Computed values

formula	space group	case	functional	remark	result
C15 Au2Pb	-	-	GGA-PBE	-	arithmetic mean of the Voigt and Reuss shear moduli 21.54 GPa; VRH Young's modulus 59.67 GPa; elastic tensor component C11 112.3 GPa; elastic tensor component C12 73.82 GPa; elastic tensor component C44 23.24 GPa; Poisson's ratio (Voigt–Reuss–Hill average) 0.385
Ta3WC2N2	Cm	-	PET-OMAD-S (machine-learned potential)	-	bulk modulus K 320 GPa
GeGa2Te4	-	nanosheet	GGA-PBE	doubtful	E_vac − EF 4.79 eV
NaCl-type tin arsenide	-	under 1 GPa	PBE+D3(BJ)	-	average DOS within approximately ±0.2 eV of the Fermi level 0.308 states/eV per atom; average band velocity magnitude at EF 15.14 10⁵ m/s